DFT results

SrGaNbO5 (space group C2/c) by r2SCAN => distance to the next valence band 0.09 eV
Rb2LiDyBr6 (space group Fm-3m) by r2SCAN+rVV10 => distance to the next valence band 0.00 eV
C$_{12}$H$_8$N$_2$O$_5$ (space group C2/c) by r2SCAN+rVV10 => distance to the next valence band 0.29 eV
Sb2OS2 (space group P4/nmm) by r2SCAN+rVV10 => distance to the next valence band 0.00 eV
Ba2 Sb2 Sr1 (space group P$\bar{3}$m1) by r2SCAN+rVV10 => distance to the next valence band 1.06 eV
chalcopyrite copper indium ditelluride by r2SCAN+rVV10 => distance to the next valence band 0.00 eV
Bi1 Hg1 O1 S1 (space group C2) by r2SCAN => distance to the next valence band 0.01 eV
Ge1 I1 K1 O6 (space group P312) by r2SCAN => distance to the next valence band 0.01 eV
C$_9$H$_{18}$B$_{10}$ (space group P$\bar{1}$) by r2SCAN+rVV10 => distance to the next valence band 0.00 eV
α-Li2ZnGeS4 by r2SCAN => distance to the next valence band 0.01 eV
KNO$_2$ (potassium nitrite) (space group Cm) by r2SCAN => distance to the next valence band 1.13 eV
Tl2CeS3 (space group C2/m) by r2SCAN+rVV10 => distance to the next valence band 0.53 eV
F4 N2 Sn1 (space group P$\bar{1}$) by r2SCAN+rVV10 => distance to the next valence band 0.26 eV
CaScO(AsO4) (space group C2/c) by r2SCAN => distance to the next valence band 0.06 eV
KPaTiO5 (space group C2/c) by r2SCAN => distance to the next valence band 0.30 eV
RbNdP$_4$O$_{12}$ (rubidium neodymium tetraphosphate) (space group C2/c) by r2SCAN => distance to the next valence band 0.00 eV
Li1 Mg1 P1 S4 (space group I$\bar{4}$) by r2SCAN => distance to the next valence band 0.22 eV
Bi1 O3 Sr1 (space group R$\bar{3}$) by r2SCAN => distance to the next valence band 1.39 eV
Li4 S8 Tm3 Y1 (space group R$\bar{3}$m) by r2SCAN => distance to the next valence band 0.03 eV
PbVOF5 (space group Pbcm) by r2SCAN => distance to the next valence band 0.06 eV
N3 P1 Ti1 (space group Amm2) by r2SCAN => distance to the next valence band 1.01 eV
rutile MgF2 (space group P42/mnm) by r2SCAN => distance to the next valence band 0.25 eV
As1 Br1 F6 Hg1 (space group P1) by r2SCAN+rVV10 => distance to the next valence band 0.41 eV
Ac1 H6 Na1 Ru1 (space group P3m1) by r2SCAN => distance to the next valence band 0.48 eV